## gallium arsenide, As_Ga-O_As complex, q = 0, S = 1/2, approximately C_3v symmetry
HSE06 results
remark: this charge is never the stable one; the cell is far too small for this state
net spin on all the As atoms: 0.45 electrons
net spin on all the Ga atoms: 0.51 electrons
net spin on all the O atoms: 0.04 electrons